DFT results

1. Ti2GaN, slab model of the (11-20) surface, about 9 Å thick (on the ordered crystal's own axes), with Hf for the outermost Ti: PBEsol avg. NN distance rNN 2.202 angstrom, vertical distance between the top and bottom atoms 7.651 angstrom, minimum distance d_min from a substitution site to any atom in the rest of the slab 2.014 angstrom
2. ordered Sn0.6Si0.4 (Cm), V_Sn[0] defect (site 5 of 6), 30-atom cell, Si-rich: LDA formation energy 1.4 eV
3. TiNb2Ga4 (I4/mmm): HSE12 near-Fermi-level density of states (DOS, window half-width ≈ 0.4 eV) 0.232 states/eV per atom
4. Mg2Pt9Ga (P4/mmm), V_Mg[0] defect, 24-atom cell: PBEsol near-Fermi-level density of states (DOS, window half-width ≈ 0.4 eV) 0.767 states/eV per atom